Nb5Ru10AlB4 (P4/m) was studied in r2SCAN, where its field gradient Vzz (Al) equals 0.64 ×10²¹ V/m², its field gradient's asymmetry (Al) equals 0.00, its quadrupole coupling size (Al) equals 2.28 MHz, its highest NQR line (Al) equals 0.684 MHz, its field gradient Vzz (B) equals 0.16 ×10²¹ V/m² and its field gradient's asymmetry (B) equals 0.48.
Al<sub>3</sub>Ag<sub>6</sub>Sr<sub>2</sub> (R-3c, no. 167) was studied in r2SCAN, where its field gradient Vzz (Sr) equals 1.98 ×10²¹ V/m², its field gradient's asymmetry (Sr) equals 0.00, its quadrupole coupling size (Sr) equals 14.6 MHz, its highest NQR line (Sr) equals 2.44 MHz, its field gradient Vzz (Ag) equals 10.3 ×10²¹ V/m² and its field gradient's asymmetry (Ag) equals 0.72.